Simulation summary

We ran DFT (LDA) on PtCoO2 delafossite and found that its volume is 10 Å³/atom.

We ran r²SCAN+SOC on W2MoSi6 [Fmmm, no. 69] and found that its volume is 13 Å³/atom.

We ran DFT-PBEsol on Mg2PbGeP2As2 [C2, no. 5] and found that its volume is 25 Å³/atom.

When GaAlBP3 [P3m1] is calculated with DFT-PBEsol, the volume is 17 Å³/atom.